Formula & System & Theory & Remark & Result \\
\hline
V_Ga + 2H complex near the amorphous HfO$_{2}$/amorphous InGa$_{3}$Zn$_{2}$O$_{8}$ interface & 3.0 Å into the amorphous InGa3Zn2O8 from interface 1 & HSE & one site in one model; includes a wider rearrangement of the stack; not checked against measurements & binding energy (positive if bound) relative to 2 free H atoms (charge 0 before and after) 7.15 eV; binding energy (positive if bound) relative to 2 free H atoms (charge -1 before and after) 8.58 eV; binding energy (positive if bound) relative to 2 free H atoms (Fermi level at the CBM of amorphous InGa3Zn2O8) 7.07 eV \\
V_Ga + 2H complex near the amorphous SiO$_{2}$/amorphous InGaZnO$_{4}$ interface & 2.6 Å into the amorphous InGaZnO4 from interface 1 & HSE & one site in one model; the defect moves or rebonds away from this site; includes a wider rearrangement of the stack; an unsure charge correction; not checked against measurements & binding energy (positive if bound) relative to 2 free H atoms (charge +3 before and after) 9.09 eV; binding energy (positive if bound) relative to 2 free H atoms (Fermi level at the VBM of amorphous InGaZnO4) 10.48 eV \\
missing O atom with 2 H atoms added, near the boundary of amorphous Al$_{2}$O$_{3}$ on amorphous InGa$_{3}$Zn$_{2}$O$_{8}$ & 1.1 Å into the amorphous InGa3Zn2O8 from interface 1 & HISS & one site in one model; not checked against measurements & binding energy (positive if bound) relative to 2 free H atoms (charge 0 before and after) 5.41 eV \\
near-interface O vacancy with 2 incorporated H atoms in an amorphous Al$_{2}$O$_{3}$/bixbyite In$_{2}$O$_{3}$(001) stack & 0.1 Å into the amorphous Al2O3 from interface 1 & HSE & one site in one model; a nearby site is lower; a lower state of another sort isn't counted; a lower structure may be missing; the passivant doesn't stay bonded at the defect; its depth differs with its charge; not checked against measurements & binding energy (positive if bound) relative to 2 free H atoms (charge +2 before and after) 5.44 eV \\
an O vacancy with added 2 H near the interface of amorphous Al2O3 on amorphous InGaZn4O7 & 2.2 Å into the amorphous InGaZn4O7 from interface 1 & HISS & one site in one model; a lower structure may be missing; the passivant doesn't stay bonded at the defect; includes a wider rearrangement of the stack; not checked against measurements & binding energy (positive if bound) relative to 2 free H atoms (Fermi level at the VBM of amorphous InGaZn4O7) 10.68 eV; binding energy (positive if bound) relative to 2 free H atoms (Fermi level at mid-gap of amorphous InGaZn4O7) 7.29 eV \\
missing O atom with 2 H atoms added, near the boundary of amorphous HfO$_{2}$ on amorphous In$_{3}$GaZn$_{2}$O$_{8}$ & 0.5 Å into the amorphous In3GaZn2O8 from interface 1 & HISS & one site in one model; a lower structure may be missing; the passivant doesn't stay bonded at the defect; a nearby site is lower; a lower state of another sort isn't counted; includes a wider rearrangement of the stack; not checked against measurements & binding energy (positive if bound) relative to 2 free H atoms (Fermi level at the VBM of amorphous In3GaZn2O8) 9.84 eV; binding energy (positive if bound) relative to 2 free H atoms (Fermi level at mid-gap of amorphous In3GaZn2O8) 6.65 eV \\
missing O atom with 2 H atoms added, near the boundary of amorphous Al$_{2}$O$_{3}$ on amorphous InGaZnO$_{4}$ & 1.6 Å into the amorphous InGaZnO4 from interface 2 & HISS & one site in one model; the passivant doesn't stay bonded at the defect; not checked against measurements & binding energy (positive if bound) relative to 2 free H atoms (charge 0 before and after) 3.83 eV \\